amorphous InGaZnO4 of low density (4.75 g/cm³), In atom (bonded to 4 O; 2.59 Å from the defect) at interstitial H (charge +1; as a hydroxyl; nearest metals In at 2.6 Å, In at 2.6 Å, Zn at 3.7 Å, Zn at 3.7 Å and Zn at 3.8 Å)
functional: r2SCAN
remark: not checked against measurements; a learned potential made the glass; without the cell's charged background, about 0.2 eV higher per unit of positive charge; with the core hole its sign may differ
ΔE_B(In 1s, initial state) with respect to the pristine-film In average: 0.51 eV
initial-state chemical shift of the In 1s XPS binding energy from the same atom's defect-free value: 0.19 eV